First-principles data

Cs in P6$_3$/mmc / PBE+D4 / density of states within about 0.2 eV of the Fermi level: 1.249 states/eV per atom / mean Fermi velocity: 5.365 10⁵ m/s
beta-WP$_2$ / GGA-PBE / density of states within about 0.2 eV of the Fermi level: 0.187 states/eV per atom / energy relative to the C2/m structure: -14.09 meV/atom
hcp Zr / rSCAN / density of states within about 0.2 eV of the Fermi level: 0.864 states/eV per atom / mean Fermi velocity: 3.721 10⁵ m/s
NiAs-type MoN in P63/mmc, +1% biaxial strain in the (0001) plane / GGA-PBE / density of states within about 0.2 eV of the Fermi level: 0.489 states/eV per atom / mean Fermi velocity: 6.747 10⁵ m/s / energy relative to the unstrained cell: 3.776 meV/atom / mean in-plane stress, positive in tension: 6.277 GPa